First-principles data

When Bi on Ti's site in Ti [P63/mmc] is calculated with r²SCAN (remark: not checked against measurements), the heat of solution of Bi from bulk bismuth is -0.21 eV.
We ran PBEsol on rescaled r2SCAN geometries on B trapped at a vacancy in W [Pm-3n] (the lowest of the inequivalent W sites, B next to 8 W, including the vacancy's formation, B taken from α-rhombohedral B) (remark: not checked against measurements) and found that its solution energy E$_{sol}$ excluding zero-point energy is 2.35 eV.
We ran r²SCAN on Bi on Al's site in AuAl2 [Fm-3m] (rich limits set by the pure elements or spontaneous vacancies, ignoring other compounds) (remark: not checked against measurements) and found that its solution energy of Bi under Au-rich conditions, relative to bulk Bi is 1.27 eV and its solution energy of Bi under Al-rich conditions, relative to bulk Bi is 1.99 eV.
When one Xe atom in GeS$_2$ glass (energetically preferred site in one glass model, centered 3.34 Å from the nearest atom of the unperturbed network, closest approach Xe–S at 3.51 Å) is calculated with r2SCAN+rVV10 (remark: not checked against measurements; a learned potential made the glass), the incorporation energy relative to the isolated gas species (negative if bound) is -0.17 eV and the ZPE correction to the solution energy is 0.01 eV.
When an extra Rh atom in hydrogenated amorphous carbon (a-C:H) with 36% H (charge 0, mean over cells' lowest sites) is calculated with r²SCAN (remark: not checked against measurements; the glass is a bond-switching model; the glass settled further in some cells), the heat of solution relative to bulk Rh is 1.49 eV and the solution energy referenced to the isolated Rh atom is -3.92 eV.
When a cobalt interstitial ($\mathrm{Co_{i}}$) in iridium monosilicide [Pnma, no. 62] is calculated with r²SCAN (remark: not checked against measurements), the heat of solution of Co from bulk cobalt is 1.07 eV.
We ran optB86b-vdW on r2SCAN geometries on K on Ti's site in Ti2N [P42/mnm] (remark: not checked against measurements) and found that its K impurity formation energy, referenced to bulk K and bulk Ti is 6.55 eV.
We ran PBEsol on r2SCAN geometries on Rh on Ti's site in TiSi2 [Cmcm] (remark: not checked against measurements) and found that its Rh impurity formation energy, referenced to bulk Rh and bulk Ti is 1.93 eV.
When magnesium at the hafnium position ($\mathrm{Mg_{Hf}}$) in hafnium diboride [P6/mmm, no. 191] (Δμ$_i$ ≤ 0 and vacancy E$_f$ ≥ 0 as the only bounds on the rich limits, no limits from other compounds) is calculated with PBEsol on r2SCAN geometries (remark: not checked against measurements; may not be converged with the cell's size), the solution energy of Mg under Hf-rich conditions, relative to bulk Mg is 2.80 eV and the solution energy of Mg under B-rich conditions, relative to bulk Mg is -0.44 eV.
We ran PBEsol on r2SCAN geometries on a germanium interstitial ($\mathrm{Ge_{i}}$) in molybdenum monocarbide [P-6m2, no. 187] (remark: not checked against measurements; it pushes an atom of C off its site) and found that its heat of solution of Ge from bulk germanium is 6.73 eV.
When Fe on N's site in TaN [P-6m2] (rich limits set by the pure elements or spontaneous vacancies, ignoring other compounds) is calculated with optB86b-vdW on r2SCAN geometries (remark: not checked against measurements; may not be converged with the cell's size), the solution energy of Fe under Ta-rich conditions, relative to bulk Fe is 6.27 eV and the solution energy of Fe under N-rich conditions, relative to bulk Fe is 8.94 eV.
When a rhenium interstitial ($\mathrm{Re_{i}}$) in tantalum disilicide [P6$_2$22, no. 180] is calculated with RPBE on r2SCAN geometries (remark: not checked against measurements), the heat of solution of Re from bulk rhenium is 3.98 eV.
We ran RPBE on r2SCAN geometries on osmium at the tantalum position ($\mathrm{Os_{Ta}}$) in Ta$_4$N$_3$ [I4/mmm, no. 139] (NaCl-type lattice with ordered vacancies, most favourable of the nonequivalent sites) (remark: not checked against measurements) and found that its Os impurity formation energy, referenced to bulk Os and bulk Ta is 2.98 eV.
When tantalum at the aluminum position ($\mathrm{Ta_{Al}}$) in vanadium aluminum carbide [P6$_3$/mmc, no. 194] is calculated with r²SCAN (remark: not checked against measurements), the Ta impurity formation energy, referenced to bulk Ta and bulk Al is 0.92 eV.
When the bound F–vacancy pair, with the vacancy on the Si site, in tungsten disilicide [I4/mmm, no. 139] (1 W and 4 Si around the F atom, energy to form the vacancy counted, F$_2$ gas as the F source, removed Si placed in a pure Si reservoir) is calculated with r2SCAN+rVV10 on rescaled r2SCAN geometries (remark: not checked against measurements; vacancy energies converge slowly with the cell's size in this crystal), the solution energy E$_{sol}$ excluding zero-point energy is 0.51 eV and the energy of solution corrected for zero-point vibrations using r2SCAN frequencies is 0.52 eV.
We ran PBEsol on r2SCAN geometries on interstitially incorporated V in amorphous Ru$_{50}$Zr$_{50}$ (initially placed in the largest voids and relaxed, averaged over sites) (remark: not checked against measurements; a learned potential made the glass) and found that its heat of solution relative to bulk V is 0.19 eV.
When interstitially incorporated V in amorphous W$_{39}$Si$_{23}$N$_{38}$ (initially placed in the largest voids and relaxed, averaged over sites) is calculated with PBEsol on r2SCAN geometries (remark: not checked against measurements; a learned potential made the glass; the glass settled further at some sites), the heat of solution relative to bulk V is -0.78 eV.
When gallium at the nickel position ($\mathrm{Ga_{Ni}}$) in trinickel silicide [Pm-3m, no. 221] (Δμ$_i$ ≤ 0 and vacancy E$_f$ ≥ 0 as the only bounds on the rich limits, no limits from other compounds) is calculated with RPBE on r2SCAN geometries (remark: not checked against measurements), the solution energy of Ga under Ni-rich conditions, relative to bulk Ga is 0.23 eV and the solution energy of Ga under Si-rich conditions, relative to bulk Ga is -0.34 eV.
We ran optB86b-vdW on r2SCAN geometries on zirconium at the osmium position ($\mathrm{Zr_{Os}}$) in OsAl [Pm-3m, no. 221] (remark: not checked against measurements) and found that its Zr impurity formation energy, referenced to bulk Zr and bulk Os is 0.15 eV.
We ran PBEsol on r2SCAN geometries on a lithium interstitial ($\mathrm{Li_{i}}$) in titanium monosilicide [Pnma, no. 62] (remark: not checked against measurements) and found that its heat of solution of Li from bulk lithium is 2.69 eV.
We ran r²SCAN on interstitially incorporated Sb in amorphous WSi$_2$ (initially placed in the largest voids and relaxed, averaged over sites) (remark: not checked against measurements; a learned potential made the glass) and found that its heat of solution relative to bulk Sb is 1.69 eV.
When a helium interstitial ($\mathrm{He_{i}}$) in rhodium aluminide [Pm-3m, no. 221] (lowest-energy site, relative to He gas) is calculated with r2SCAN+rVV10 on rescaled r2SCAN geometries (remark: not checked against measurements), the solution energy E$_{sol}$ excluding zero-point energy is 5.58 eV and the energy of solution corrected for zero-point vibrations using r2SCAN frequencies is 5.70 eV.
When interstitially incorporated B in amorphous Mo$_2$C (initially placed in the largest voids and relaxed, averaged over sites) is calculated with r²SCAN (remark: not checked against measurements; a learned potential made the glass), the heat of solution relative to bulk B is -0.09 eV.
We ran PBEsol on r2SCAN geometries on amorphous SiOₓ (x = 1.75) containing one interstitial Ir atom (charge state q = +3, electron chemical potential at midgap, average over the cells' most stable sites) (remark: not checked against measurements; the glass is a bond-switching model) and found that its heat of solution relative to bulk Ir is 8.24 eV and its solution energy referenced to the isolated Ir atom is -0.13 eV.